First-principles data

| Compound | Case | Functional | Ta–O coordination distance for the bound carboxyl group [Å] | d_min(Ta–OH) [Å] | Longest Ta–O(hydroxide) bond length [Å] |
|---|---|---|---|---|---|
| aqueous-phase [Ta(C3H7NO2)(OH)5] | octahedral, singlet, ligand bound by 1 carboxyl O, protonated at amine N; ligand, in any protonation state: β-alaninate | B3LYP-D4/C-PCM with no outer waters | 2.150 | 1.954 | 2.049 |